| crystal | case | functional | remark | log10 of the rate of crossing the barrier in s⁻¹ (from the gas at 1 Torr, per free site, 100 °C) | log10 of the rate of crossing the barrier in s⁻¹ (from the gas at 1 Torr, per free site, 200 °C) | log10 of the rate of crossing the barrier in s⁻¹ (from the gas at 1 Torr, per free site, 300 °C) | log10 of the rate of crossing the barrier in s⁻¹ (from the gas at 1 Torr, per free site, 400 °C) | log10 of the rate constant of crossing the barrier in s⁻¹ (from the adsorbed state, 100 °C) | log10 of the rate constant of crossing the barrier in s⁻¹ (from the adsorbed state, 200 °C) |
|---|---|---|---|---|---|---|---|---|---|
| hydroxylated α-cristobalite SiO2(101) (single silanols, 4.9 OH/nm²) | reaction Si-O-H* + SiCl4 → Si-O-SiCl3* + HCl (next cycle's ligand exchange; following O-H* + SiCl4 → O-SiCl3* + HCl and then O-SiCl3* + H2O → O-SiCl2(OH)* + HCl and then O-SiCl2(OH)* + H2O → O-SiCl(OH)2* + HCl and then O-SiCl(OH)2* + H2O → O-Si(OH)3* + HCl; the grafted Si is bonded to one O of the surface), computational cell spanning 1.63 nm^2 | transition-state theory on rev-vdW-DF2//r2SCAN+rVV10 | r2SCAN+rVV10 missed its lab check on barriers; a higher saddle may lie on the way | -3.7 | -2.7 | -2.1 | -1.6 | 2.4 | 4.4 |